{"formula": "silver indium telluride (110) (I-42d)/indium antimonide (110) (F-43m) stack", "xc": "r²SCAN+rVV10 with dielectric-dependent hybrid r²SCAN band edges", "remark": "not checked against measurements", "valence band offset of AgInTe2 with respect to InSb [eV]": -0.47, "conduction band offset of AgInTe2 with respect to InSb [eV]": 0.38}
{"formula": "P-4m2 HgCdTe2(100) [zincblende (110)] on P-1 Te3SeO8(001)", "xc": "r²SCAN+rVV10 with HSE06 band edges", "valence band offset of HgCdTe2 with respect to Te3SeO8 [eV]": 2.43, "conduction band offset of HgCdTe2 with respect to Te3SeO8 [eV]": -1.05}
{"formula": "silicon(111) (Fd-3m)/germanium(111) (Fd-3m) stack", "experimental value": "the interface of Si with Ge: valence band offset = 0.2 eV (Ge's edge is the higher, (111) face, probably less accurate; Ge vacuum-deposited on cleaved Si(111) 2x1, UPS), conduction band offset = 0.12 eV (Si's edge is the higher, 298 K, n-n heterojunction, Ge grown on cleaved Si, capacitance-voltage)", "xc": "r²SCAN+rVV10 with HSE06 band edges", "remark": "not checked against measurements", "valence band offset of Si with respect to Ge [eV]": -0.97, "conduction band offset of Si with respect to Ge [eV]": -0.53}
{"formula": "P4/nmm TmOI(001) on I41/a BaMoO4(001)", "xc": "r²SCAN+rVV10 with HSE06 band edges", "remark": "4f levels left out", "valence band offset of TmOI with respect to BaMoO4 [eV]": 1.16, "conduction band offset of TmOI with respect to BaMoO4 [eV]": -0.35}
{"formula": "calcium orthostannate (111) (Pbam)/SrN6(113) (Fddd) stack", "xc": "r²SCAN+rVV10 with HSE06 band edges", "valence band offset of Ca2SnO4 with respect to SrN6 [eV]": -0.19, "conduction band offset of Ca2SnO4 with respect to SrN6 [eV]": -0.63}
{"formula": "gallium fluoride (10-14) (R-3c)/yttrium nitride (100) (Fm-3m) stack", "xc": "r²SCAN+rVV10 with HSE06 band edges", "valence band offset of GaF3 with respect to YN [eV]": -6.55, "conduction band offset of GaF3 with respect to YN [eV]": 0.15}
{"formula": "indium sulfide (001) (I4_1/amd)/cesium lead chloride (100) (Pm-3m) stack", "xc": "r²SCAN+rVV10 with HSE06 band edges", "valence band offset of In2S3 with respect to CsPbCl3 [eV]": -0.93}
{"formula": "barium titanate (100) (P4mm)/cadmium sulfide (110) (F-43m) stack", "xc": "r²SCAN+rVV10 with HSE06 band edges", "valence band offset of BaTiO3 with respect to CdS [eV]": -1.43, "conduction band offset of BaTiO3 with respect to CdS [eV]": -0.26}
{"formula": "InGaP2(100) (P-4m2) [zincblende (110)]/copper(I) bromide (110) (F-43m) stack", "xc": "r²SCAN+rVV10", "remark": "not checked against measurements", "valence band offset of InGaP2 with respect to CuBr [eV]": -0.47, "conduction band offset of InGaP2 with respect to CuBr [eV]": 0.05}
{"formula": "Pmn21 AgCu2PS4(010) on Fm-3m CaTe(100)", "xc": "r²SCAN+rVV10 with HSE06 band edges", "valence band offset of AgCu2PS4 with respect to CaTe [eV]": -0.83, "conduction band offset of AgCu2PS4 with respect to CaTe [eV]": -0.36}
{"formula": "SrBi2O4(100) (C2/m)/chromium nitride (100) (Fm-3m) stack", "xc": "r²SCAN+rVV10 with HSE06 band edges", "valence band offset of SrBi2O4 with respect to CrN [eV]": -1.39, "conduction band offset of SrBi2O4 with respect to CrN [eV]": 0.52}
{"formula": "I-42d ZnSnAs2(100) on I-42d ZnSnP2(100), fit 2", "xc": "r²SCAN+rVV10 with HSE06 band edges", "remark": "not checked against measurements", "valence band offset of ZnSnAs2 with respect to ZnSnP2 [eV]": 0.48, "conduction band offset of ZnSnAs2 with respect to ZnSnP2 [eV]": -0.59}
{"formula": "Bi2TeO6(010) (Cmce)/molybdenum trioxide (100) (Pnma) stack", "xc": "r²SCAN+rVV10 with HSE06 band edges", "valence band offset of Bi2TeO6 with respect to MoO3 [eV]": 2.18, "conduction band offset of Bi2TeO6 with respect to MoO3 [eV]": 1.94}
{"formula": "hafnium oxide (010) (Pbca)/strontium oxide (100) (Fm-3m) stack", "xc": "r²SCAN+rVV10 with HSE06 band edges", "valence band offset of HfO2 with respect to SrO [eV]": -0.63, "conduction band offset of HfO2 with respect to SrO [eV]": 0.61}
{"formula": "alumina(100) (C2/m)/lead zirconate (001) (Pbam) stack", "xc": "r²SCAN+rVV10 with HSE06 band edges", "valence band offset of Al2O3 with respect to PbZrO3 [eV]": -0.82, "conduction band offset of Al2O3 with respect to PbZrO3 [eV]": 2.29}
{"formula": "silicon nitride (10-10) (P31c)/antimony trisulfide (100) (Pnma) stack", "xc": "r²SCAN+rVV10 with HSE06 band edges", "valence band offset of Si3N4 with respect to Sb2S3 [eV]": -0.47, "conduction band offset of Si3N4 with respect to Sb2S3 [eV]": 3.89}
{"formula": "ruthenium diantimonide (110) (Pnnm)/zirconium trisulfide (001) (P2_1/m) stack", "xc": "r²SCAN+rVV10 with HSE06 band edges", "valence band offset of RuSb2 with respect to ZrS3 [eV]": 1.14, "conduction band offset of RuSb2 with respect to ZrS3 [eV]": -0.31}
{"formula": "beryllium telluride (110) (F-43m)/AlInAs2(100) (P-4m2) [zincblende (110)] stack, fit 2", "xc": "r²SCAN+rVV10 with HSE06 band edges", "remark": "not checked against measurements", "valence band offset of BeTe with respect to AlInAs2 [eV]": -0.28, "conduction band offset of BeTe with respect to AlInAs2 [eV]": 0.71}
{"formula": "Cu2MgSiS4(010) (Pmn2_1)/zirconia(101) (P4_2/nmc) stack", "xc": "r²SCAN+rVV10 with HSE06 band edges", "valence band offset of Cu2MgSiS4 with respect to ZrO2 [eV]": 3.23, "conduction band offset of Cu2MgSiS4 with respect to ZrO2 [eV]": 0.64}
{"formula": "Pm-3m ScF3(100) on Pmc21 InGaN2(100) [wurtzite (11-20)]", "xc": "r²SCAN+rVV10 with HSE06 band edges", "valence band offset of ScF3 with respect to InGaN2 [eV]": -4.12, "conduction band offset of ScF3 with respect to InGaN2 [eV]": 3.08}
{"formula": "I-42d ZnGeAs2(100) on P-4m2 InGaP2(001) [zincblende (100)], fit 3", "xc": "r²SCAN+rVV10 with HSE06 band edges", "remark": "not checked against measurements", "valence band offset of ZnGeAs2 with respect to InGaP2 [eV]": 0.50, "conduction band offset of ZnGeAs2 with respect to InGaP2 [eV]": -0.26}
{"formula": "Fm-3m Rb2TeCl6(111) on I41/amd YPO4(100)", "xc": "r²SCAN+rVV10 with HSE06 band edges", "valence band offset of Rb2TeCl6 with respect to YPO4 [eV]": 0.78, "conduction band offset of Rb2TeCl6 with respect to YPO4 [eV]": -4.01}
{"formula": "boron nitride (0001) (P6_3/mmc)/tin disulfide (0001) (P-3m1) stack", "xc": "r²SCAN+rVV10 with HSE06 band edges", "valence band offset of BN with respect to SnS2 [eV]": 0.83, "conduction band offset of BN with respect to SnS2 [eV]": 4.06}
{"formula": "YCuS2(100) (Pnma)/zinc chloride (010) (Pna2_1) stack", "xc": "r²SCAN+rVV10 with HSE06 band edges", "valence band offset of YCuS2 with respect to ZnCl2 [eV]": 1.98, "conduction band offset of YCuS2 with respect to ZnCl2 [eV]": -0.93}
{"formula": "bismuth tantalate (010) (Pnna)/gadolinium scandate (110) (Pnma) stack", "xc": "r²SCAN+rVV10 with HSE06 band edges", "remark": "4f levels left out", "valence band offset of BiTaO4 with respect to GdScO3 [eV]": 0.52, "conduction band offset of BiTaO4 with respect to GdScO3 [eV]": -1.54}
{"formula": "P4mm PbTiO3(100) on Pm-3m CsPbBr3(110)", "xc": "r²SCAN+rVV10 with HSE06 band edges", "valence band offset of PbTiO3 with respect to CsPbBr3 [eV]": -1.23}
{"formula": "Fm-3m BaO(100) on P63/mmc WSe2(0001)", "xc": "r²SCAN+rVV10 with HSE06 band edges", "valence band offset of BaO with respect to WSe2 [eV]": 0.22, "conduction band offset of BaO with respect to WSe2 [eV]": 2.03}
{"formula": "Fm-3m CaF2(111) on R-3m GeSb2Te4(0001)", "xc": "r²SCAN+rVV10 with HSE06 band edges", "valence band offset of CaF2 with respect to GeSb2Te4 [eV]": -5.53}
{"formula": "ScAl3N4(010) (Cm) [wurtzite (11-20)]/thulium oxysulfide (0001) (P-3m1) stack", "xc": "r²SCAN+rVV10 with HSE06 band edges", "remark": "4f levels left out", "valence band offset of ScAl3N4 with respect to Tm2O2S [eV]": -0.17, "conduction band offset of ScAl3N4 with respect to Tm2O2S [eV]": 0.74}
{"formula": "InGaSb2(112) (P-4m2) [zincblende (110)]/CdZnTe2(112) (P-4m2) [zincblende (110)] stack, fit 2", "xc": "r²SCAN+rVV10", "remark": "not checked against measurements", "valence band offset of InGaSb2 with respect to CdZnTe2 [eV]": 0.67, "conduction band offset of InGaSb2 with respect to CdZnTe2 [eV]": -0.60}
{"formula": "strontium pyrotantalate (010) (Cmcm)/indium phosphide (100) (F-43m) stack", "xc": "r²SCAN+rVV10 with HSE06 band edges", "valence band offset of Sr2Ta2O7 with respect to InP [eV]": -2.85, "conduction band offset of Sr2Ta2O7 with respect to InP [eV]": 0.13}
{"formula": "ScAlN2(010) (Pmc2_1) [wurtzite (10-10)]/indium monoselenide (0001) (P6_3/mmc) stack", "xc": "r²SCAN+rVV10 with HSE06 band edges", "valence band offset of ScAlN2 with respect to InSe [eV]": 0.39, "conduction band offset of ScAlN2 with respect to InSe [eV]": 3.48}